Within DFT (r2SCAN), Ni1 Si2 Ti1 V2 (R-3m, rhombohedral) ((0001)-plane biaxial strain: -3%) is found to have a strain-induced change in total energy of 14.35 meV/atom and a ⟨σ∥⟩ (tension positive) of -4.613 GPa. SrScFe4Ge4 (C2/m) was studied in SCAN, where its DOS within ~0.2 eV of EF equals 0.486 states/eV per atom, its spin polarization around the Fermi energy equals 31.32 % and its maximum local spin moment equals 2.411 μB. Within DFT (PBEsol), Al1 In4 P4 Sb1 (Imm2, orthorhombic) (at 2 gigapascals) is found to have a cell volume per atom of 25.2 Å^3/atom. Ba2 O2 S2 Sn1 (P2_1/m, monoclinic) was studied in hybrid DFT (HSE06), where its threshold energy for strong absorption (10 per micrometer) equals 4.397 eV, its optical reflectivity at a wavelength of 589 nm equals 13.21 %, its 589 nm refractive index equals 2.142, its Im(ñ) at 589 nm equals 0.000, its 193 nm refractive index equals 2.624 and its Im(ñ) at 193 nm equals 1.242. Within DD-r²SCANH, R-Nb2O5 (C2/m) (+1.5% biaxial strain in the (100) plane, other dimensions held) is found to have a calculated energy gap of 4.76 eV. Measurements on unstrained Nb2O5 (U3O8 type) find a band gap of 3.3 eV. Bi1 Sb1 U1 (P4/nmm, tetragonal) ((001) plane strained biaxially by +3.6%, remaining dimensions unchanged) was studied in HISS, where its calculated energy gap equals 0.00 eV. As1 In3 Sb2 (Cm, monoclinic) (+1.6% [010] uniaxial strain, lateral dimensions fixed) was studied in SG4, where its calculated energy gap equals 0.00 eV. C7H4Cl2O (P21) was studied in HISS, where its calculated energy gap equals 4.20 eV. Within PET-MAD-S 1.6 (machine-learned potential), Au1 Cd1 Y2 (Fm-3m, cubic) is found to have a bulk modulus B of 70 GPa. Within SG4, Cs1 S4 Tl1 Y2 (P-6m2, hexagonal) is found to have a c13 of 28.72 GPa, a c33 of 90.11 GPa, a c44 of 25.86 GPa, a ν (Hill average) of 0.262, a vL (polycrystal) of 4.053 km s⁻¹ and a transverse sound velocity vt of the polycrystalline aggregate of 2.301 km s⁻¹. Within DFT (PBEsol), CoNi2Ga (P4/mmm) is found to have a cell volume per atom of 11.0 Å^3/atom. Within DFT (LDA), Br2 Cl1 Rb3 (P-3m1, trigonal) (lattice parameters set to Cs3ClBr2 values) is found to have a bulk modulus B of 10 GPa.